First-principles data

ZnBe3Te4 (space group P-43m, no. 215) by SevenNet-0+D3(BJ) (machine-learned potential) -> formation energy referenced to the F-43m phases of ZnTe and BeTe 20.73 meV per atom